First-principles data

r2SCAN + spin-orbit coupling predicts that Ca3LaBi3 (P213) has a r2SCAN+SOC band gap of 0.47 eV.
r2SCAN + spin-orbit coupling gives Pb₂RbCsAs₂ (P3m1) a r2SCAN+SOC band gap of 0.38 eV.
r2SCAN + spin-orbit coupling predicts that La₂SrH₈ (Immm) has a r2SCAN+SOC band gap of 1.76 eV.
r2SCAN + spin-orbit coupling gives AlRbSe₂ (Fddd) a r2SCAN+SOC band gap of 3.21 eV.
r2SCAN + spin-orbit coupling gives C18H48Si4Sn (R3) a r2SCAN+SOC band gap of 4.65 eV.
r2SCAN + spin-orbit coupling predicts that SrCaZnN2 (I4mm) has a r2SCAN+SOC band gap of 1.14 eV.
r2SCAN + spin-orbit coupling predicts that KGeAs (P6₃mc) has a r2SCAN+SOC band gap of 0.64 eV.
r2SCAN + spin-orbit coupling predicts that GaAgTeSe (I2₁2₁2₁) has a r2SCAN+SOC band gap of 0.70 eV.
r2SCAN + spin-orbit coupling gives C₁₂H₁₂N₄ (P2₁/c) a r2SCAN+SOC band gap of 2.55 eV.
r2SCAN + spin-orbit coupling gives SnTl₆Br₈ (R3̄) a r2SCAN+SOC band gap of 2.62 eV.
r2SCAN + spin-orbit coupling gives La₂CaO₄ (Fd3̄m) a r2SCAN+SOC band gap of 4.29 eV.
r2SCAN + spin-orbit coupling predicts that ThFr₃F₇ (Cm) has a r2SCAN+SOC band gap of 5.86 eV.
r2SCAN + spin-orbit coupling gives Sr5Al3F19 (I4/m) a r2SCAN+SOC band gap of 7.94 eV.
r2SCAN + spin-orbit coupling gives AlCa₃P₃ (Cmce) a r2SCAN+SOC band gap of 1.48 eV.
r2SCAN + spin-orbit coupling gives B6O (R-3m) a r2SCAN+SOC band gap of 2.13 eV.
r2SCAN + spin-orbit coupling predicts that SnScTlF₆ (P3) has a r2SCAN+SOC band gap of 4.72 eV.